- Bi2Sb2SeS3Te2, 2D slab: PBE a 4.146 angstrom, unit cell dimension b 7.182 angstrom, average nearest-neighbor distance 2.807 angstrom, separation of the outermost nuclei along the surface normal 7.171 angstrom
- LaYPt4Si4 (space group P4mm, no. 99): PBEsol a 4.209 angstrom, lattice constant c 9.815 angstrom, mass per unit volume 10.70 g/cm³, average nearest-neighbor distance 2.575 angstrom
- Y2MnFeO6 (space group P-6m2, no. 187), at 8 GPa: PBEsol (remark: not the ground state) a 3.518 angstrom, lattice constant c 10.91 angstrom, mass per unit volume 5.458 g/cm³, average nearest-neighbor distance 1.941 angstrom, shortest Fe–neighbor distance in the first coordination shell 1.805 angstrom, distance from Fe to its farthest first-shell neighbor 2.031 angstrom
- MoSTe (space group R3m, no. 160), -0.8% biaxial strain in the (0001) plane: LDA energy difference ΔE with respect to the unstrained lattice 2.001 meV atom⁻¹, avg. in-plane stress (+ = tension) -1.821 GPa
- Pb2BiNbO6 (space group Pmm2), at 6 GPa: mBJ calculated energy band gap 1.78 eV
- VSSe (space group P-6m2, no. 187), spins ferromagnetic: HSEsol highest spin magnetic moment among all atomic sites 1.185 μ_B
- TiReS2Te2 (space group P-6m2, no. 187): LDA (remark: doubtful: it includes the strain energy of another functional's geometry) formation energy per atom -0.62 eV atom⁻¹
- Sr2ZrTiO6 (space group I4/m): PBE (remark: doubtful: it includes the strain energy of another functional's geometry) relative total energy (Amm2 phase taken as zero) -20.40 meV atom⁻¹